Computed values

Ta₅ZrC₆(010) surface [Cmmm], 6.7 Å thin film by PET-MAD-S 1.6 (machine-learned potential) → surface energy σ 1.7 J m-2
PtNbHfS₆ [P3m1], neutral platinum self-interstitial (Ptᵢ), cell size N_atoms = 36 by HSE06+D3(BJ) → DOS within ~0.4 eV of EF 0.208 states/eV per atom
CaH4SeO6 [C2/c], S substituting for O (next to 2 H and 1 Se), 1 in 12 by DFT-PBEsol → median optical excitation energy 8.943 eV
tetragonal strontium hafnium oxide [I4/mcm], rhenium substitutional on strontium (Re_Sr), 1 of 6 replaced by DFT-PBEsol → ΔE_sub 10.8 eV
Pt₂SnTiSe₈ [Cm], isolated sheet, 2-layer-thick film by HSE06+D3 → average distance from each atom to its closest neighbor 2.521 Å, thickness excluding van der Waals radii 9.318 Å, mean interlayer spacing ⟨d⟩ 6.165 Å
Ca2InGaPN [Imm2] by AM05 → DOS within ~0.4 eV of EF 0.194 states/eV per atom
Ga₆InAs₇ [I-4m2], germanium substitutional on arsenic (Ge_As) (site 4 of 4), 1 of 35 replaced by DFT-HSE06 → calculated largest gap near EF 0.890 eV, calculated E_gap (HOMO-LUMO) 0.000 eV
Ga3Al4As6Sb [Imm2] by vdW-DF-cx → calculated largest gap near EF 0.851 eV, calculated E_gap (HOMO-LUMO) 0.851 eV
Zn₃AuIr₂ [C2/m], gallium substitutional on zinc (Ga_Zn) (8-fold site), 1 of 12 replaced by DFT-r2SCAN → ΔE_sub -0.3 eV
Si₃Ge₂Sn [I-4m2], arsenic substitutional on tin (As_Sn), 20% As-doped by DFT-HSE06 → calculated largest gap near EF 0.795 eV, calculated E_gap (HOMO-LUMO) 0.000 eV
VPd7 [I4/mmm] by MEAM (force field) → shear modulus (VRH average) 57.09 GPa, Hill-averaged Young's modulus 156.9 GPa, c11 251.8 GPa, c12 184.4 GPa, c13 186.4 GPa, c33 258.3 GPa
InAgScY [F-43m] by DFT-HSE06 → DOS within ~0.4 eV of EF 0.528 states/eV per atom